Calculations on SrSc(BO3)2 (#148) with r²SCAN yield a quadrupole coupling size (Sc) of 4.60 MHz, a highest NQR line (Sc) of 0.986 MHz, a field gradient Vzz (B) of 2.72 ×10²¹ V/m², a field gradient's asymmetry (B) of 0.00, a quadrupole coupling size (B) of 2.67 MHz and a highest NQR line (B) of 1.33 MHz.
With r²SCAN, we obtain for AlB2-type scandium diboride a colour CIELAB (L*) of 69, a colour CIELAB (a*) of -4, a colour CIELAB (b*) of -4 and a colour CIELAB (C*) of 6.